Calculated properties

Compound & Space group & Theory & Result \\
\hline
tetragonal F6 Mg2 Pd1 & P42/mnm, No. 136 & DFT-HSE06 & computed minimum direct energy gap 4.25 eV \\
trigonal Al2 Ni3 Sc1 & P-3m1, No. 164 & DFT-r2SCAN & G 68 GPa; elastic modulus 176 GPa \\